{"compound": "germanium grown at 700 °C with gallium and tin doping concentrations of 10^20.05 and 10^20 cm⁻³", "method": "HSE (25% exact exchange in Si, 33% in Ge) defect energies with mass action", "log₁₀ of the free-hole density n_h in cm⁻³": 20.05}
{"compound": "B-doped diamond (C) with a dopant concentration of 10^19 cm⁻³, annealed at 600 °C after growth at 1700 °C and a hydrogen pressure of 10^−1 bar", "method": "VASP (PBEsol)", "remark": "hydrogen from H2 or its compound with the anion, whichever gives it the lower chemical potential", "log₁₀ of the free-hole density n_h in cm⁻³": 17.73, "log10 dopant solubility [cm^-3]": 20.32, "supersaturation Δμ [eV]": -1.09}
{"compound": "4H-SiC with aluminum doping of 10^17.7 cm⁻³ for a growth temperature of 1400 °C and an anion share of 1", "method": "VASP (PBEsol with hybrid band edges)", "log₁₀ of the free-hole density n_h in cm⁻³": 15.69, "base-10 logarithm of the compensating charge per cubic centimeter": 12.42, "supersaturation Δμ [eV]": -0.822}
{"compound": "ZnSe, doped with 10^19.5 cm⁻³ Li, grown at 1000 °C with anion share 0.8", "method": "Our DFT code (r2SCAN)", "log₁₀ of the free-hole density n_h in cm⁻³": 19.40, "acceptor level E_A [eV]": 0.0820, "supersaturation Δμ [eV]": -0.252}
{"compound": "ZnTe grown at 900 °C (anion share 1) with Li at a doping level of 10^19.7 cm⁻³", "method": "HSE (33% exact exchange) defect energies in mass action", "log₁₀ of the free-hole density n_h in cm⁻³": 19.43, "log10 dopant solubility [cm^-3]": 20.25, "supersaturation Δμ [eV]": -0.102}
{"compound": "GaSb doped to 10^19.8 cm⁻³ with zinc, grown at 700 °C in 10^−1 bar of hydrogen with the anion chemical potential a fraction 1 of the way from the anion-poor to the anion-rich limit, and subsequently annealed at 400 °C", "method": "VASP (PBEsol with hybrid band edges)", "log₁₀ of the free-hole density n_h in cm⁻³": 19.80, "log10 dopant solubility [cm^-3]": 20.52, "supersaturation Δμ [eV]": -0.409}
{"compound": "Cu2O doped to 10^15 cm⁻³ with magnesium, grown at 950 °C in 10^−2 bar of hydrogen with the anion chemical potential a fraction 1 of the way from the anion-poor to the anion-rich limit, and subsequently annealed at 775 °C", "method": "VASP (PBEsol)", "remark": "hydrogen from H2 or its compound with the anion, whichever gives it the lower chemical potential", "log₁₀ of the free-hole density n_h in cm⁻³": 20.69}
{"compound": "GaAs grown at 1000 °C (anion share 0.7) with Zn at a doping level of 10^20.64 cm⁻³", "method": "VASP (PBEsol)", "log₁₀ of the free-hole density n_h in cm⁻³": 20.64, "base-10 logarithm of the compensating charge per cubic centimeter": 17.48, "log10 dopant solubility [cm^-3]": 20.94, "supersaturation Δμ [eV]": -0.226}
{"compound": "400 °C-annealed InAs with a GaAs content of 47% and zinc doping of 10^19.3 cm⁻³ (growth conditions: 500 °C, anion share 0.2, 10^−1 bar hydrogen)", "method": "VASP (PBEsol with hybrid band edges)", "log₁₀ of the free-hole density n_h in cm⁻³": 18.93, "acceptor level E_A [eV]": 0.0190, "base-10 logarithm of the compensating charge per cubic centimeter": 18.72, "log10 dopant solubility [cm^-3]": 18.79, "supersaturation Δμ [eV]": 0.0867}
{"compound": "SnSe grown at 460 °C (anion share 1) with Na at a doping level of 10^18.85 cm⁻³", "method": "VASP (PBEsol with hybrid band edges)", "log₁₀ of the free-hole density n_h in cm⁻³": 19.04, "base-10 logarithm of the compensating charge per cubic centimeter": 13.64, "supersaturation Δμ [eV]": -0.314}
{"compound": "CuInSe2, doped with 10^18.6 cm⁻³ Li, grown at 550 °C with anion share 1 and copper share 1", "method": "VASP (PBEsol)", "log₁₀ of the free-hole density n_h in cm⁻³": 20.83, "base-10 logarithm of the compensating charge per cubic centimeter": 19.38, "supersaturation Δμ [eV]": -0.533}
{"compound": "MoSe2-based alloy (WSe2 fraction: 40%, dopant: Nb, doping level: 10^18/cm³, growth temp.: 1100 °C, anion share: 0.65)", "method": "VASP (PBEsol with hybrid band edges)", "log₁₀ of the free-hole density n_h in cm⁻³": 17.35, "acceptor level E_A [eV]": 0.144, "log10 dopant solubility [cm^-3]": 20.80, "supersaturation Δμ [eV]": -1.37}
{"compound": "WS2 with 5% MoS2, doped with 10^20.46 cm⁻³ Nb, grown at 900 °C with anion share 0.7", "method": "VASP (PBEsol)", "log₁₀ of the free-hole density n_h in cm⁻³": 20.46, "supersaturation Δμ [eV]": -0.195}
{"compound": "10^16.95 cm⁻³ Zn-doped silicon grown at a temperature of 1100 °C", "method": "Our DFT code (r2SCAN)", "log₁₀ of the free-hole density n_h in cm⁻³": 16.93, "supersaturation Δμ [eV]": 0.0102}
{"compound": "InP, doped with 10^16.3 cm⁻³ Mg, grown at 735 °C with anion share 1", "method": "Our DFT code (r2SCAN)", "log₁₀ of the free-hole density n_h in cm⁻³": 16.29, "base-10 logarithm of the compensating charge per cubic centimeter": 13.81, "supersaturation Δμ [eV]": -0.198}
{"compound": "CuI, doped with 10^15.5 cm⁻³ Li, grown at 350 °C with anion share 0.9 and 10^0 bar of hydrogen", "method": "VASP (PBEsol with hybrid band edges)", "remark": "hydrogen from H2 or its compound with the anion, whichever gives it the lower chemical potential", "log₁₀ of the free-hole density n_h in cm⁻³": 19.34, "base-10 logarithm of the compensating charge per cubic centimeter": 17.98, "log10 dopant solubility [cm^-3]": 21.44, "supersaturation Δμ [eV]": -0.734}
{"compound": "GaSe, doped with 10^18 cm⁻³ Cd, grown at 600 °C with anion share 1", "method": "VASP (PBEsol)", "log₁₀ of the free-hole density n_h in cm⁻³": 17.83, "base-10 logarithm of the compensating charge per cubic centimeter": 14.97, "log10 dopant solubility [cm^-3]": 17.32, "supersaturation Δμ [eV]": 0.148}
{"compound": "GaAs grown at 480 °C (anion share 0.8) with Zn at a doping level of 10^19.4 cm⁻³", "method": "Our DFT code (r2SCAN)", "log₁₀ of the free-hole density n_h in cm⁻³": 19.40, "acceptor level E_A [eV]": 0.0222, "log10 dopant solubility [cm^-3]": 20.12, "supersaturation Δμ [eV]": -0.253}
{"compound": "WSe2 grown at 1100 °C (anion share 0.7) with Nb at a doping level of 10^20.7 cm⁻³", "method": "VASP (PBEsol with hybrid band edges)", "log₁₀ of the free-hole density n_h in cm⁻³": 20.70, "acceptor level E_A [eV]": 0.139, "supersaturation Δμ [eV]": -0.107}
{"compound": "BP, doped with 10^18.43 cm⁻³ Be, grown at 1100 °C with anion share 0.5", "method": "VASP (PBEsol with hybrid band edges)", "log₁₀ of the free-hole density n_h in cm⁻³": 18.16, "log10 dopant solubility [cm^-3]": 18.90, "supersaturation Δμ [eV]": -0.250}
{"compound": "GaAs doped to 10^19.3 cm⁻³ with beryllium, grown at 1000 °C in 10^−1 bar of hydrogen with the anion chemical potential a fraction 0.45 of the way from the anion-poor to the anion-rich limit, and subsequently annealed at 550 °C", "method": "Our DFT code (r2SCAN)", "log₁₀ of the free-hole density n_h in cm⁻³": 19.30, "log10 dopant solubility [cm^-3]": 20.71, "supersaturation Δμ [eV]": -0.819}
{"compound": "ZnTe-based alloy (CdTe fraction: 5%, dopant: P, doping level: 10^19.3/cm³, growth temp.: 1000 °C, anion share: 0.2)", "method": "VASP (PBEsol)", "log₁₀ of the free-hole density n_h in cm⁻³": 19.31, "base-10 logarithm of the compensating charge per cubic centimeter": 14.92, "supersaturation Δμ [eV]": -0.557}
{"compound": "SnS grown at 400 °C (anion share 1) with Li at a doping level of 10^19.1 cm⁻³", "method": "Our DFT code (r2SCAN)", "log₁₀ of the free-hole density n_h in cm⁻³": 19.81, "acceptor level E_A [eV]": 0.00141, "supersaturation Δμ [eV]": -0.303}
{"compound": "AlAs-based alloy (AlSb fraction: 40%, dopant: Be, doping level: 10^19.65/cm³, growth temp.: 700 °C, anion share: 0.5)", "method": "VASP (PBEsol with hybrid band edges)", "log₁₀ of the free-hole density n_h in cm⁻³": 18.90, "acceptor level E_A [eV]": 0.0535, "supersaturation Δμ [eV]": 0.262}
{"compound": "GaP grown at 900 °C (anion share 0) with Be at a doping level of 10^15.6 cm⁻³", "method": "VASP (PBEsol with hybrid band edges)", "log₁₀ of the free-hole density n_h in cm⁻³": 15.60, "acceptor level E_A [eV]": 0.0392, "supersaturation Δμ [eV]": -1.43}
{"compound": "MoS2 grown at 1100 °C (anion share 0.7) with Nb at a doping level of 10^19 cm⁻³", "method": "VASP (PBEsol with hybrid band edges)", "log₁₀ of the free-hole density n_h in cm⁻³": 17.83, "acceptor level E_A [eV]": 0.177, "log10 dopant solubility [cm^-3]": 20.48, "supersaturation Δμ [eV]": -0.883}
{"compound": "Ga-doped GeSi (16% Si, [Ga] = 10^20.11 cm⁻³) grown at 800 °C", "method": "Our DFT code (r2SCAN)", "log₁₀ of the free-hole density n_h in cm⁻³": 20.11, "supersaturation Δμ [eV]": -0.481}
{"compound": "AlSb alloyed with 10% AlAs, co-doped with 10^19.7 cm⁻³ Si and 10^19.5 cm⁻³ Te and grown at 900 °C with an anion share of 0", "method": "VASP (PBEsol)", "log₁₀ of the free-hole density n_h in cm⁻³": 19.26, "log10 dopant solubility [cm^-3]": 19.94, "supersaturation Δμ [eV]": -0.138}
{"compound": "InP with 40% GaP, doped with 10^18.2 cm⁻³ Be, grown at 750 °C with anion share 0.4", "method": "VASP (PBEsol)", "log₁₀ of the free-hole density n_h in cm⁻³": 18.11, "acceptor level E_A [eV]": 0.0356, "base-10 logarithm of the compensating charge per cubic centimeter": 12.72, "supersaturation Δμ [eV]": -0.276}
{"compound": "Ga-doped SiGe (12% Ge, [Ga] = 10^20 cm⁻³) grown at 600 °C", "method": "HSE (25% exact exchange in Si, 33% in Ge) defect energies with mass action", "log₁₀ of the free-hole density n_h in cm⁻³": 20.00, "supersaturation Δμ [eV]": 0.417}
{"compound": "ZnTe-based alloy (CdTe fraction: 35%, dopant: As, doping level: 10^20.2/cm³, growth temp.: 550 °C, anion share: 0.25)", "method": "VASP (PBEsol with hybrid band edges)", "log₁₀ of the free-hole density n_h in cm⁻³": 19.34, "acceptor level E_A [eV]": 0.0577, "base-10 logarithm of the compensating charge per cubic centimeter": 19.88, "supersaturation Δμ [eV]": 0.555}
{"compound": "GaSb doped to 10^20.37 cm⁻³ with beryllium, grown at 700 °C in 10^−1 bar of hydrogen with the anion chemical potential a fraction 1 of the way from the anion-poor to the anion-rich limit, and subsequently annealed at 400 °C", "method": "Our DFT code (r2SCAN)", "log₁₀ of the free-hole density n_h in cm⁻³": 20.37, "acceptor level E_A [eV]": 0.00997, "supersaturation Δμ [eV]": -0.216}